When Sb in place of one Ru atom 0.7 Å below the Ru(10-10) surface (Sb relaxes off the site) is calculated with rev-vdW-DF2 (remark: this method missed its lab check on pure metals), the energy change on replacing one ruthenium atom with antimony drawn from gaseous SbH₃ less 3/2 H₂, the removed atom going to solid ruthenium is -2.98 eV and the energy of the impurity at this site relative to the same kind of site 4.6 Å deep (negative means more stable here) is -2.56 eV.
When Al in place of one Mo atom 1.2 Å below the Si-terminated hexagonal MoSi2(10-11) surface (Al relaxes off the site) is calculated with RPBE on rescaled rev-vdW-DF2 geometries (remark: the same calculation in rev-vdW-DF2 missed its lab check on pure metals), the formation energy of substitutional Al on the Mo site (referenced to the elemental solids) is 1.57 eV and the energy of the impurity at this site relative to the same kind of site 4.6 Å deep (negative means more stable here) is -1.29 eV.